am-InGaZnO4, O atom (bonded to 1 In and 2 Ga; to 1 In, 2 Ga and 1 Zn without the defect; 2.75 Å from the defect) at an O vacancy holding two H (charge 0; as two H on metals; the missing O was bonded to 1 In, 1 Ga and 1 Zn; nearest metals Ga at 1.9 Å, Zn at 2.3 Å, In at 2.5 Å, Ga at 2.8 Å and Ga at 3.1 Å) / LAK on r2SCAN geometries (remark: such values missed their lab check; a learned potential made the glass; includes a lasting rearrangement of the glass) / quadrupole coupling C_Q of ¹⁷O: 3.26 MHz